Computed values

V2CrRu (P4/mmm)
functional: DFT (r2SCAN)
magnetic moment on the vanadium atom: 1.02 μ_B
magnetic moment on the chromium atom: -1.76 μ_B
magnetic moment on the ruthenium atom: -0.39 μ_B

Li3NpTi2Se6 (C2/m)
functional: DFT (r2SCAN)
magnetic moment on the neptunium atom: 3.60 μ_B
magnetic moment on the titanium atom: 0.92 μ_B

BaCoV2O8 (P-3)
functional: r²SCAN+U
magnetic moment on the cobalt atom: 0.95 μ_B

CuPtF6 (Cc)
functional: DFT (r2SCAN)
magnetic moment on the copper atom: 0.77 μ_B

CsCoSbCl6 (P312)
functional: r²SCAN+U+rVV10
magnetic moment on the cobalt atom: 2.68 μ_B
magnetic moment on the chlorine atom: 0.03 μ_B

Zr3VZn8 (R3m)
functional: DFT (r2SCAN)
magnetic moment on the vanadium atom: 2.55 μ_B

K3Ac3NpO8 (R-3m)
functional: DFT (r2SCAN)
magnetic moment on the neptunium atom: 2.62 μ_B

VO2 (C2/m)
functional: r²SCAN+U
magnetic moment on the vanadium atom: 0.80 μ_B